Simulation summary

crystal, space group, theory, remark, result
Zr6Cu7Zn16 (100), Fm-3m, r2SCAN meta-GGA, "on (100), next to Cu and Zr", energy of NH3's fragments side by side in r2SCAN -1.82 eV
YCo6P4 (11-21), P-6m2, r2SCAN meta-GGA, -, surface energy 1.74 J/m²
orthorhombic zinc germanium nitride, -, "a calculation of effective masses (r2SCAN on HSE06's structure, without spin-orbit coupling)", -, "density-of-states mass of the electrons 0.20 mₑ; density-of-states mass of the holes 1.74 mₑ; mean hole mass 1.37 mₑ; electrons' least distance to the next band, among the states near their edge 2.43 eV; electron mass in the lightest direction 0.20 mₑ; electron mass in the heaviest direction 0.22 mₑ"
Sn2Sb2Te4S, P-3m1, r2SCAN meta-GGA, -, volume 31.6 Å³ per atom